DFT results

WC run on BaSrSn2S4 in P2/m, No. 10 (remark: doubtful) finished: hole effective mass (harmonic mean over directions) = 0.445 mₑ
LDA run on InO in I4/mmm, No. 139, +2% (001) biaxial strain, out-of-plane dimension fixed finished: strain energy = 9.222 meV/atom, average in-plane normal stress (+ tensile, − compressive) = 4.322 GPa
PBEsol run on Mn2GeSe4 in Cmmm, No. 65 (remark: not the ground state; without LO-TO splitting) finished: ω_max(Γ) = 241 cm⁻¹
LDA run on Bi2STeI2 in P3m1, No. 156 finished: E_f = -0.54 eV per atom
r2SCAN run on AlRh2Ni in P4/mmm, No. 123 finished: volume = 12.7 Å³/atom
HSE06+BSE run on BaCa2O3 in Immm, No. 71, at the lattice parameters of BaSr2O3 finished: lowest direct exciton binding energy = 0.592 eV, 589 nm refractive index with excitonic contributions included = 1.988
WC run on Zn2SiO4 in Cmmm, No. 65 finished: electron effective mass m* = 0.25 mₑ
HSE06 run on Nb2Pd3 in Immm, No. 71, +3% uniaxial strain parallel to [010] finished: volume = 15.8 Å³/atom
MS-B86bl run on GaAlNP in P3m1, No. 156, 1.5 GPa finished: volume = 15.6 Å³/atom
PET-MAD-S 1.6 (machine-learned potential) run on Ti4InMgC2 in P-6m2, No. 187 finished: elastic stiffness coefficient c44 = 62.62 GPa, Poisson's ratio (Voigt–Reuss–Hill average) = 0.213
PBEsol run on Y2AgSn in Amm2, No. 38 finished: E_f = -0.58 eV per atom
MGGAC run on NaLiNb2O4 in P-6m2, 2 + 2 superlattice finished: electron effective mass m* = 1.75 mₑ
PET-OMat-S (machine-learned potential) run on Sr4Sn2SiGe3 in Cm finished: volume = 28.5 Å³/atom
SCAN0 run on GaIn2BP4 in Pm, No. 6 finished: calculated direct gap E_g,dir = 1.942 eV
r2SCAN run on NbZn2Ga in P4/mmm, No. 123 finished: E_f = -0.31 eV per atom
EAM (force field) run on PtAgCu3 in R3m, No. 160 finished: lowest Γ-point phonon frequency excluding acoustic modes (imaginary reported as negative) = 46.23 cm⁻¹
PET-MAD-S 1.6 (machine-learned potential) run on YCuAu4 in R3m, No. 160 finished: elastic stiffness coefficient c44 = 32.38 GPa, Poisson's ratio (Voigt–Reuss–Hill average) = 0.385, polycrystalline P-wave velocity = 3.349 km/s, polycrystalline transverse sound velocity = 1.447 km/s, Debye temperature derived from elastic moduli = 183.8 K
r2SCAN run on Na2CaSnCl6 in R3 finished: E_f = -1.98 eV per atom
r2SCAN run on YNi3Au2 in P6/mmm, No. 191 finished: E_f = -0.34 eV per atom
PET-OMat-S (machine-learned potential) run on Ta2Nb2GeSi in P4mm, No. 99 finished: lowest Γ-point phonon frequency excluding acoustic modes (imaginary reported as negative) = 72.55 cm⁻¹
LDA run on SrIn5 in F-43m, No. 216 finished: calculated energy band gap = 0.00 eV
PBEsol run on TaAsO5 in P4/nmm finished: E_f = -2.06 eV per atom
SevenNet-l3i5 (machine-learned potential) run on CaPdAg4 in F-43m, No. 216, -0.5% equibiaxial strain in (111) (remark: without LO-TO splitting) finished: ω_max(Γ) = 239 cm⁻¹
rVV10 run on 1T-TaSe2 finished: mean density of states in a window of roughly ±0.2 eV centred on E_F = 0.555 states/eV per atom, Fermi velocity averaged over the Fermi surface = 4.924 10⁵ m/s